First-principles data

r2SCAN meta-GGA predicts that AlGaK$_{2}$O$_{4}$ (Pbca) has a net magnetization of 0.00 μB/atom. r2SCAN+rVV10 predicts that AlGaGe$_{2}$Si$_{4}$Te$_{2}$ (P3m1) has a net magnetization of 0.00 μB/atom.